Relaxed structures from a DFT study of GaMe3 adsorbed on hydroxylated tetragonal SrTiO3(001), SrO-ended, with 3.3 OH that bridge two Sr and 3.3 lattice OH per nm²

They can include metastable forms and reference structures, such as a clean host or a free molecule. Learned potentials proposed many of the starting structures, and made any amorphous part.

A slab (C3GaH25O64Sr24Ti16), relaxed in r2SCAN+rVV10 with the first 52 atoms held:
133
Lattice="11.0046 0 0 0 11.0046 0 0 0 34" pbc="T T F"
H 7.202 3.811 5.001
H 1.052 4.454 5.002
H 1.699 9.312 5
H 6.559 9.95 5.001
O 7.132 3.881 5.954
O 1.125 4.382 5.954
O 1.627 9.383 5.953
O 6.628 9.88 5.954
H 8.071 2.937 6.75
H 2.567 8.441 6.75
H 5.689 10.823 6.749
H 0.185 5.322 6.752
O 5.189 0.32 7.47
O 8.568 2.433 7.471
O 10.689 5.822 7.472
O 3.065 7.939 7.47
Sr 2.659 0.046 7.571
O 10.838 0.168 7.592
O 2.918 2.586 7.591
Sr 0.096 2.71 7.569
Sr 5.461 2.849 7.569
Sr 2.797 5.41 7.571
Sr 8.16 5.549 7.572
O 5.336 5.67 7.591
O 8.421 8.091 7.593
Sr 5.598 8.211 7.57
Sr 10.963 8.352 7.569
Sr 8.299 10.91 7.571
O 6.912 4.096 9.231
O 1.341 4.164 9.23
O 1.41 9.598 9.231
O 6.843 9.667 9.232
Ti 10.989 0.018 9.427
O 6.875 1.38 9.446
Ti 2.769 2.735 9.428
O 9.629 4.127 9.438
Ti 5.487 5.519 9.428
O 1.373 6.882 9.445
Ti 8.273 8.237 9.431
O 4.128 9.629 9.438
Ti 5.491 0.014 9.511
O 1.373 1.379 9.488
Ti 8.268 2.739 9.513
O 4.128 4.127 9.488
Ti 10.993 5.516 9.513
O 6.875 6.882 9.488
Ti 2.765 8.243 9.513
O 9.63 9.63 9.49
O 4.135 1.363 9.721
O 9.615 1.387 9.721
O 4.112 6.889 9.72
O 9.636 6.866 9.723
Sr 2.698 0.035 11.431
Sr 0.064 2.72 11.442
Sr 5.46 2.795 11.441
O 2.608 2.905 11.429
O 8.063 2.862 11.438
O 0.144 5.38 11.422
Sr 2.789 5.447 11.431
O 5.674 5.356 11.432
Sr 8.211 5.525 11.448
Sr 5.53 8.22 11.428
Sr 10.981 8.3 11.442
O 2.573 8.389 11.408
O 0.141 10.848 11.433
O 5.684 10.892 11.429
Sr 8.29 10.987 11.426
O 8.12 8.405 11.473
O 4.096 6.862 13.149
O 4.109 1.317 13.159
O 9.56 1.345 13.154
O 9.595 6.871 13.232
O 9.652 4.111 13.313
Ti 2.771 8.263 13.327
O 4.143 9.566 13.283
Ti 5.507 0.023 13.369
Ti 10.998 0.041 13.438
O 1.353 1.413 13.35
Ti 2.807 2.724 13.448
Ti 8.305 2.798 13.371
O 4.151 4.101 13.358
Ti 0.025 5.536 13.354
Ti 5.494 5.502 13.443
O 1.34 6.901 13.378
O 6.867 6.915 13.405
Ti 8.253 8.288 13.37
O 9.659 9.597 13.427
O 6.807 1.391 13.599
O 6.937 4.119 13.636
O 1.365 4.186 13.63
O 1.425 9.618 13.622
O 6.903 9.676 13.557
Sr 5.514 8.228 15.181
Sr 2.624 0.032 15.323
Sr 8.339 0.082 15.31
O 10.895 0.224 15.264
O 2.937 2.571 15.284
Sr 0.169 2.755 15.341
Sr 2.821 5.419 15.298
O 5.32 5.644 15.268
Sr 8.191 5.605 15.318
Sr 10.961 8.353 15.304
O 8.681 2.602 15.357
Sr 5.558 2.875 15.45
O 10.719 5.782 15.354
O 3.022 7.944 15.352
O 8.301 8.207 15.444
O 5.096 10.79 15.353
H 5.661 0.224 16.086
H 8.145 3.046 16.096
H 0.224 5.321 16.102
H 2.55 8.441 16.101
O 6.604 1.046 16.87
O 7.25 4.038 16.913
O 1.177 4.449 16.928
O 1.626 9.359 16.902
Ga 8.249 8.324 17.386
H 10.144 10.256 17.408
H 5.771 7.391 17.736
H 5.725 9.188 17.675
H 6.544 0.945 17.821
H 7.318 3.758 17.826
H 1.023 4.57 17.867
H 8.848 5.757 17.945
H 10.321 6.731 17.858
H 1.645 9.273 17.857
C 9.223 9.998 17.945
C 6.32 8.313 17.97
H 8.596 10.896 17.994
C 9.26 6.755 18.126
H 9.528 9.794 18.975
H 6.36 8.352 19.062
H 9.218 6.897 19.211

A slab (C3GaH25O64Sr24Ti16), relaxed in r2SCAN+rVV10 with the first 52 atoms held:
133
Lattice="11.0046 0 0 0 11.0046 0 0 0 34" pbc="T T F"
H 7.202 3.811 5.001
H 1.052 4.454 5.002
H 1.699 9.312 5
H 6.559 9.95 5.001
O 7.132 3.881 5.954
O 1.125 4.382 5.954
O 1.627 9.383 5.953
O 6.628 9.88 5.954
H 8.071 2.937 6.75
H 2.567 8.441 6.75
H 5.689 10.823 6.749
H 0.185 5.322 6.752
O 5.189 0.32 7.47
O 8.568 2.433 7.471
O 10.689 5.822 7.472
O 3.065 7.939 7.47
Sr 2.659 0.046 7.571
O 10.838 0.168 7.592
O 2.918 2.586 7.591
Sr 0.096 2.71 7.569
Sr 5.461 2.849 7.569
Sr 2.797 5.41 7.571
Sr 8.16 5.549 7.572
O 5.336 5.67 7.591
O 8.421 8.091 7.593
Sr 5.598 8.211 7.57
Sr 10.963 8.352 7.569
Sr 8.299 10.91 7.571
O 6.912 4.096 9.231
O 1.341 4.164 9.23
O 1.41 9.598 9.231
O 6.843 9.667 9.232
Ti 10.989 0.018 9.427
O 6.875 1.38 9.446
Ti 2.769 2.735 9.428
O 9.629 4.127 9.438
Ti 5.487 5.519 9.428
O 1.373 6.882 9.445
Ti 8.273 8.237 9.431
O 4.128 9.629 9.438
Ti 5.491 0.014 9.511
O 1.373 1.379 9.488
Ti 8.268 2.739 9.513
O 4.128 4.127 9.488
Ti 10.993 5.516 9.513
O 6.875 6.882 9.488
Ti 2.765 8.243 9.513
O 9.63 9.63 9.49
O 4.135 1.363 9.721
O 9.615 1.387 9.721
O 4.112 6.889 9.72
O 9.636 6.866 9.723
Sr 2.7 0.034 11.437
Sr 0.051 2.708 11.439
Sr 5.455 2.796 11.433
O 2.596 2.91 11.434
O 8.108 2.912 11.444
O 0.139 5.329 11.428
O 5.659 5.343 11.441
Sr 2.789 5.452 11.438
Sr 8.207 5.549 11.428
Sr 5.551 8.218 11.43
Sr 10.976 8.308 11.434
O 2.608 8.415 11.421
O 8.095 8.411 11.426
O 0.146 10.868 11.435
O 5.656 10.859 11.427
Sr 8.291 10.955 11.44
O 4.138 1.366 13.148
O 4.125 6.889 13.136
O 9.634 6.858 13.14
O 9.604 1.402 13.199
Ti 8.25 2.751 13.343
Ti 0.018 5.525 13.348
O 1.377 6.883 13.349
O 9.633 9.635 13.348
Ti 5.481 10.999 13.348
Ti 10.993 0.006 13.439
O 1.368 1.378 13.375
O 6.871 1.386 13.435
Ti 2.757 2.737 13.439
O 4.13 4.125 13.391
Ti 5.49 5.508 13.434
O 6.882 6.881 13.381
Ti 2.772 8.224 13.35
Ti 8.274 8.253 13.427
O 4.129 9.621 13.401
O 9.629 4.129 13.473
O 6.904 4.106 13.639
O 1.347 4.161 13.638
O 1.413 9.6 13.627
O 6.852 9.667 13.62
Sr 8.294 5.607 15.205
Sr 2.655 0.045 15.312
O 10.83 0.142 15.278
O 2.912 2.574 15.273
Sr 0.052 2.676 15.289
Sr 5.437 2.743 15.268
O 5.329 5.688 15.296
O 8.448 8.12 15.259
Sr 5.591 8.2 15.305
Sr 10.981 8.387 15.327
Sr 8.284 10.91 15.318
O 5.182 0.257 15.366
Sr 2.786 5.351 15.401
O 10.78 5.881 15.373
O 3.041 7.909 15.368
O 8.482 2.476 15.472
H 7.996 3.037 16.107
H 0.183 5.314 16.117
H 2.572 8.427 16.104
H 5.703 10.751 16.088
H 6.217 4.909 16.424
O 6.88 4.288 16.84
O 0.977 4.299 16.886
O 1.675 9.378 16.908
O 6.599 9.839 16.877
H 3.629 3.869 17.556
H 5.45 1.331 17.817
H 1.058 4.362 17.839
H 6.505 10.083 17.8
H 4.228 5.529 17.904
H 1.755 9.308 17.861
H 7.183 1.497 18.141
C 4.194 4.492 18.263
C 6.186 1.81 18.473
Ga 6.063 3.809 18.579
H 3.611 4.491 19.189
H 6.034 1.371 19.464
H 7.134 5.798 19.815
H 8.195 4.389 19.898
C 7.152 4.713 19.951
H 6.796 4.503 20.962
